DFT results

We ran r²SCAN+rVV10 on C17H14ClFN2O (#2) and found that its shortest C–H bond length is 1.08 Å, its shortest C–O bond length is 1.23 Å, its shortest C–N bond length is 1.29 Å, its shortest C–F bond length is 1.35 Å, its NN C–C separation is 1.38 Å and its shortest C–Cl bond length is 1.74 Å.
We ran DFT-r2SCAN on Sc4Ni2Ir (#166) and found that its 450 nm reflectance is 46 %, its 550 nm reflectance is 39 %, its 633 nm reflectance is 46 % and its 650 nm reflectance is 48 %.
We ran DFT-r2SCAN on W2RhPt (Cmmm) and found that its DOS at the Fermi level (SOC included) is 0.59 per eV per atom and its cohesive energy with SOC is 6.56 eV per atom.
When Rb4CuHg3F12 (#139) is calculated with r²SCAN+U, the average volume of rubidium atoms by Bader partitioning is 26.3 Å^3, the average volume of copper atoms by Bader partitioning is 9.3 Å^3, the average volume of mercury atoms by Bader partitioning is 17.5 Å^3 and the average volume of fluorine atoms by Bader partitioning is 15.5 Å^3.
When Ra2CuO3 (#71) is calculated with r²SCAN+U, the V/N is 18.5 Å³/atom.
When InTiVF6 (#15) is calculated with r²SCAN+U, the electron effective mass mn* (density of states) is 29 m₀, the NC (300 K) is 3.9e+21 cm^-3, the ΔE to next CB (same spin) is 0.00 eV, the m*_DOS,h is 23 m₀, the effective density of states in the valence band at room temperature is 2.8e+21 cm^-3 and the energy offset ΔE to the next same-spin valence band is 0.00 eV.
When CsCaCrCl6 (#149) is calculated with r²SCAN+U+rVV10, the effective mass of electrons is 17.00 m₀.
When RaAc2MnS5 (I4/mcm) is calculated with r²SCAN+rVV10, the V/N is 26.3 Å³/atom.
When LaGeI (P-3m1) is calculated with r²SCAN+rVV10, the absorption cross section per unit volume of a small sphere in water from 400 to 700 nm is 22 μm²/μm³ and the absorption cross section per unit volume of a small sphere in water from 700 to 1350 nm is 7.5 μm²/μm³.
When PdAuV2S4 (#164) is calculated with DFT-r2SCAN, the hydrostatic bulk modulus is 67.9 GPa.
We ran DFT-r2SCAN on Zr2Rh3Al (#194) and found that its avg. Bader charge (Zr) is 1.54 e, its avg. Bader charge (Rh) is -1.61 e and its avg. Bader charge (Al) is 1.74 e.
When KLiMnI4 (#82) is calculated with r²SCAN+U+rVV10, the I-site Vzz is 20.2 ×10²¹ V/m², the asymmetry parameter of the electric field gradient at I is 0.17, the size of the I NMR quadrupolar coupling CQ is 336 MHz and the highest NQR transition frequency for I is 100 MHz.